Computed values

ScRhB in Pbam
functional: r2SCAN
magnetic moment per atom: 0.00 μB/atom

orthorhombic Lu₂FeCoC₂ in Pmmm, #47
functional: r2SCAN
magnetic moment per atom: 0.00 μB/atom